DFT results

Within DFT-r2SCAN, Pd at the fcc Cu Σ13 (510)[001] symmetric tilt boundary (substituting for Cu 1.9 Å from the boundary plane, one solute atom per 0.98 nm²) (remark: this method missed its lab check) is found to have an energy change on moving the solute from a substitutional site in bulk Cu to the segregation site of -0.08 eV.